Simulation summary

| formula | theory | remark | result |
|---|---|---|---|
| P-3m1 La2O3(0001) on Pnma NiSi(001) | r2SCAN+rVV10 | an idealized interface; this method failed its lab check | inverse interfacial capacitance density at fixed ionic positions -0.8 m²/F; additional equivalent oxide thickness (EOT) with clamped ions -0.3 Å |
| TiN(001) deposited on rock salt-structured KCl(110) | r2SCAN+rVV10 | this method failed a lab check: a work of adhesion's change between two substrates | interfacial cleavage energy 0.37 J/m2; work of adhesion (capped at twice the metal surface energy) 0.37 J/m2; wetting angle θ 142 ° |
| tetragonal CdZnTe₂(100) [zincblende (110)] on a hexagonal InGaO₃(10-12) substrate | r2SCAN+rVV10 with HSE06 band edges | - | valence band discontinuity ΔEv (positive if higher in CdZnTe₂) 3.02 eV; conduction band discontinuity ΔEc (positive if higher in CdZnTe₂) 1.25 eV |
| R-3m RbNdS2(10-14) on F-43m CdS(110) | r2SCAN+rVV10 | - | work of separation (WoS) 0.67 J/m2; shortest interatomic distance across the interface 2.61 Å; interface dipole potential step ΔV -1.62 eV |
| hexagonal PtSb(10-10)/orthorhombic Bi₂TeO₆(110) | r2SCAN+rVV10 with HSE06 band edges | this method failed a lab check: a barrier's change between two metals on one substrate | electron Schottky barrier 0.43 eV; hole Schottky barrier 2.54 eV |
| PtIn₂/AlP(001) stack | r²SCAN | - | areal energy density of the interface 1.12 J/m2 |
| Au(111) deposited on ilmenite-structured ZnTiO₃(10−14) | r2SCAN+rVV10 | this method failed a lab check: a work of adhesion's change between two substrates | interfacial cleavage energy 0.72 J/m2; work of adhesion (capped at twice the metal surface energy) 0.72 J/m2; wetting angle θ 115 ° |
| La₀.₅Bi₀.₅Ga₀.₅Sc₀.₅O₃/KTaO₃ heterojunction, strained to BaTiO₃ (001) | a dielectric-dependent hybrid + SOC | this method failed a lab check: barrier for electrons | conduction band discontinuity ΔEc (positive if higher in KTaO₃) -1.012 eV |
| Pm-3m SrZrO3(100) on F-43m HfPdSn(100) | r2SCAN+rVV10 with HSE06 band edges | - | valence band discontinuity ΔEv (positive if higher in SrZrO₃) -3.27 eV; conduction band discontinuity ΔEc (positive if higher in SrZrO₃) 1.00 eV |
| GaAs/In0.25Al0.75As0.5P0.5 on GaAs(001) | HSE06 + SOC | - | conduction band discontinuity ΔEc (positive if higher in In₀.₂₅Al₀.₇₅As₀.₅P₀.₅) 0.104 eV; valence band discontinuity ΔEv (positive if higher in GaAs) 0.630 eV; calculated band gap of GaAs 1.304 eV; calculated band gap of In₀.₂₅Al₀.₇₅As₀.₅P₀.₅ 2.038 eV |
| cubic BP(110) covered by orthorhombic PtSi(101) | r2SCAN+rVV10 | this method failed a lab check: work of separation | work of separation (WoS) 1.93 J/m2 |
| largely disordered BaLu on amorphous Al2O3 with 7 O/nm² between them | r2SCAN with HSE06 band edges | a learned potential made the glass; doubtful | hole Schottky barrier 5.292 eV |
| Fm-3m LiF(100) on Fm-3m AgCl(100) | r2SCAN+rVV10 with HSE06 band edges | - | valence band discontinuity ΔEv (positive if higher in LiF) -3.79 eV; conduction band discontinuity ΔEc (positive if higher in LiF) 5.70 eV |
| orthorhombic Cr₃C₂(001)/rhombohedral CaSnO₃(10-14) | r2SCAN+rVV10 with HSE06 band edges | this method failed a lab check: a barrier's change between two metals on one substrate | electron Schottky barrier 0.16 eV; hole Schottky barrier 4.64 eV |
| rhombohedral InSe(0001) covered by trigonal Ta₂C(0001) | r2SCAN+rVV10 | - | shortest interatomic distance across the interface 2.52 Å; interface dipole potential step ΔV -0.06 eV |
| ZnSe0.8125Te0.1875/In0.0625Al0.4375Ga0.5P0.75Sb0.25 on Ge(110) | HSE06 + SOC | - | valence band discontinuity ΔEv (positive if higher in ZnSe₀.₈₁₂₅Te₀.₁₈₇₅) -0.502 eV; calculated band gap of ZnSe₀.₈₁₂₅Te₀.₁₈₇₅ 2.020 eV; calculated band gap of In₀.₀₆₂₅Al₀.₄₃₇₅Ga₀.₅P₀.₇₅Sb₀.₂₅ 1.618 eV |